Compound; Symmetry; Case; Method; Remark; Result; experimental value
C₆F₈O₄; No. 2; -1.5% uniaxial deformation along [100]; GLLB-SC; -; calculated Eg 4.92 eV; -
NbZnF₆; No. 225; -; PET-MAD-S 1.6 (machine-learned potential); without LO-TO splitting; ω_max(Γ) 662 cm-1; -
Ca7Bi3O2; I4/mmm; +2.4% biaxial strain in the (001) plane; r²SCAN+D3(BJ); doubtful; strain energy per atom 6.247 meV atom⁻¹; -
Ir₃Ca₅S₁₂; No. 189; +0.8% uniaxial deformation along [1-100]; DFT-r2SCAN; -; strain averaged over the two transverse directions -0.287 %; -
ZrS2; R-3m; -; r²SCAN+rVV10; doubtful: it includes the strain energy of another functional's geometry; ΔHf -1.86 eV per atom; ZrS2 (hexagonal, P-3m1): formation enthalpy = -577.4 kJ/mol (298 K)
NbW2; Fd-3m; -; DFT-PBEsol; -; calculated Eg 0.00 eV; -
Ta₂PbBaO₆; No. 123; +2% biaxial (001) strain at constant perpendicular cell length; v2-sregTM; -; electronic DOS in a window of about ±0.2 eV centered on the Fermi energy 0.363 states/eV per atom; -
Mn₃C; No. 62; -; DFT-r2SCAN; -; ΔHf 0.22 eV per atom; formation enthalpy = -15.07 kJ/mol